First-principles data

* LaCuAu₂ (I4/mmm, #139): vdW-DF-C09 volume 20.1 Å³/atom